alpha-quartz germanium dioxide (space group P3121), O-site H, 1 in 18
functional: DFT-PBEsol
a: 4.963 angstrom
unit-cell parameter c: 5.695 angstrom
mean distance between the dopant and its 2 nearest neighbours: 1.777 angstrom
relative change in mean atomic volume: 1.669 %

TlAlBr4 (space group C2/m)
functional: rev-vdW-DF2
a: 12.24 angstrom
b-axis lattice constant: 3.806 angstrom
unit-cell parameter c: 8.222 angstrom
D_calc: 5.128 g/cc
mean NN distance: 2.638 angstrom
conventional unit cell angle β: 111.4 degrees